DFT results

Mn6N in #162 / SevenNet-l3i5 (machine-learned potential) / energy of formation -0.1 eV/atom
C10H4F2O2Te in #62 / r²SCAN+rVV10 / energy of formation -0.2 eV/atom
Nb2WS4Te2 in #156 / r²SCAN-L (remark: doubtful: it includes the strain energy of another functional's geometry) / energy of formation -0.8 eV/atom
SrCu2S2 in #139 / PBEsol+D3 (remark: without LO-TO splitting) / top optical phonon 318 cm-1
CuV3O8 in #12, biaxially strained by +0.5% in the (010) plane / SevenNet-l3i5 (machine-learned potential) / energy relative to the unstrained cell 0.128 meV/atom / mean in-plane stress, positive in tension 0.317 GPa
URh2Si2 in #139, biaxially strained by +3.6% in the (110) plane / PBEsol / strain normal to the (110) plane -1.410 %
CdZrF6 in P-31c, -0.5% biaxial strain in the (0001) plane / CAM-B3LYP / theoretical band gap 11.3 eV
HfAuAg4 in F-43m / rev-vdW-DF2 / density of states within about 0.2 eV of the Fermi level 0.560 states/eV per atom